PBE+U run on Tl4FeF7 [F-43m] finished: largest atomic spin magnetic moment = 4.420 μB
DFT-PBEsol run on Fe-Co-Pt compound FeCoPt2 [Fm-3m] (remark: not the ground state) finished: largest atomic spin magnetic moment = 2.991 μB
DFT-HSE06 run on titanium vanadium oxide Ti3VO8 [P63mc] finished: largest atomic spin magnetic moment = 0.785 μB
DFT-PBE run on AgCrSSe [R3m], pressure: 1.5 GPa finished: largest atomic spin magnetic moment = 2.742 μB
DFT (LDA) run on BaCoF4 [Cmc21] finished: largest atomic spin magnetic moment = 2.649 μB; vs lab value: ordered moment = 3.4 μB (for Co, 4.7 K)
RPBE+U run on NiO8Cl2, isolated sheet, isotropic in-plane strain of +1% finished: largest atomic spin magnetic moment = 1.842 μB
DFT-r2SCAN run on rubidium manganese titanium fluoride RbMnTiF7 [Cmcm] finished: largest atomic spin magnetic moment = 4.620 μB
DFT-r2SCAN run on Sr2VFeO5 [Fmm2] finished: largest atomic spin magnetic moment = 3.910 μB
DFT-r2SCAN run on Mg2CrAs2O9 [Iba2] finished: largest atomic spin magnetic moment = 2.090 μB
PBE+U run on V6PbO15 [Cm] finished: largest atomic spin magnetic moment = 1.010 μB
DFT-PBEsol run on vanadium difluoride (VF2) [P42/mnm], under biaxial strain of +1% in the (001) plane, other dimensions fixed finished: largest atomic spin magnetic moment = 2.690 μB, energy relative to the unstrained structure = 1.018 meV per atom, average of the two in-plane principal stresses (tension taken as positive) = 2.164 GPa
DFT-PBE run on nickel indium arsenide Ni8In2As [P4/mmm] finished: largest atomic spin magnetic moment = 0.000 μB
vdW-DF-cx run on cesium sodium nickel fluoride CsNaNiF4 [I4mm] finished: largest atomic spin magnetic moment = 1.681 μB
PBE+U run on barium iron oxide BaFe4O6 [C2/m] finished: largest atomic spin magnetic moment = 4.110 μB
DFT-PBEsol run on Cr3CoS4Br4, isolated sheet, -1.2% uniaxial strain along the shortest lattice vector finished: largest atomic spin magnetic moment = 2.643 μB, energy relative to the unstrained structure = 1.524 meV per atom, uniaxial stress (tension positive) = -1.455 N/m
DFT-PBE run on hexagonal SmH3O3 finished: largest atomic spin magnetic moment = 4.959 μB
WC run on Li-Pr-Tl compound LiPrTl2 [R-3m] finished: largest atomic spin magnetic moment = 2.247 μB
DFT-r2SCAN run on barium nickel gallium fluoride Ba2NiGaF9 [P21] finished: largest atomic spin magnetic moment = 1.750 μB
DFT-PBEsol run on rhodium platinum oxide RhPt3O8 [P2/m] finished: largest atomic spin magnetic moment = 0.308 μB
DFT-PBEsol run on magnesium manganese telluride MgMnTe2 [R3m] (remark: not the ground state) finished: largest atomic spin magnetic moment = 4.333 μB, hole effective mass (harmonic mean over directions) = 0.304 mₑ
DFT-PBEsol run on Ge2MnS4, isolated sheet finished: largest atomic spin magnetic moment = 3.032 μB
DFT-PBE run on vanadium cobalt phosphide VCoP [Pnma] finished: largest atomic spin magnetic moment = 0.190 μB
mBJ run on manganous iodide (MnI2) [C2/m], under uniaxial strain of +3.6% in the [010] direction finished: largest atomic spin magnetic moment = 4.447 μB; vs lab value: unstrained MnI2 (CdI2 type, P-3m1): ordered moment = 4.6 μB (for Mn, helimagnetic phase)
LDA+U run on MnNBr [P-6m2] (remark: not the ground state) finished: largest atomic spin magnetic moment = 4.116 μB
DFT-PBE run on niobium iron germanide NbFeGe [Ima2] finished: largest atomic spin magnetic moment = 1.790 μB
RPBE run on SrMn2SbBi [P3m1] finished: largest atomic spin magnetic moment = 3.551 μB
rVV10 run on GeCr2SiTe6 [R3], under +0.75% shear between [1-100] and [11-20] finished: largest atomic spin magnetic moment = 2.996 μB, energy relative to the unstrained structure = 0.168 meV per atom, tangential stress = 0.253 GPa
DFT-r2SCAN run on Sr3NiV2O9 [P-3m1] finished: largest atomic spin magnetic moment = 1.660 μB
DFT-PBEsol run on barium europium nickel phosphide BaEuNi4P4 [C2/m], under biaxial strain of +2.4% in the (100) plane, other dimensions fixed finished: largest atomic spin magnetic moment = 6.514 μB, energy relative to the unstrained structure = 11.67 meV per atom, average of the two in-plane principal stresses (tension taken as positive) = 4.717 GPa
PBE+U run on strontium yttrium vanadium oxide Sr3YVO6 [C2/c] finished: largest atomic spin magnetic moment = 1.820 μB
DFT-PBE run on lutetium manganese germanide Lu4MnGe8 [Pmm2] finished: largest atomic spin magnetic moment = 2.170 μB
DFT-PBEsol run on Na2Mn2AsSb [P4mm], (001) biaxial strain, ε = -1.5% finished: largest atomic spin magnetic moment = 3.387 μB, energy relative to the unstrained structure = 2.397 meV per atom, average of the two in-plane principal stresses (tension taken as positive) = -1.184 GPa